When the (010) surface of CaYPt2 (space group Amm2) (9.6 Å film) is calculated with N12, the electronic DOS in a window of about ±0.2 eV centered on the Fermi energy is 0.580 states/eV per atom.